Within r2SCAN+rVV10, C substituting for B in YMn2B2 (space group I4/mmm) (1 in 10) is found to have a density of states within about 0.4 eV of the Fermi energy of 0.453 states/eV per atom, a spin polarization near the Fermi level of -19.68 %, a net spin magnetic moment per cell of 20.12 μ_B and a maximum local spin moment of 2.186 μ_B. Within DFT-LDA, NiTiSc (space group P-62m) (remark: doubtful: it includes the strain energy of another functional's geometry) is found to have an E_form of -0.34 eV/atom. Na substituting for Al in NiAs-type AlAs (space group P63/mmc) (2.78% Na) was studied in PBEsol+D3(BJ), where its density of states within about 0.4 eV of the Fermi energy equals 0.284 states/eV per atom. Within DFT (PBEsol), In incorporated on the Cd sublattice (site 2 of 3) in ordered Cd0.6Zn0.4S (space group Cm) (1 of 9 replaced) is found to have a substitutional energy of 0.90 eV.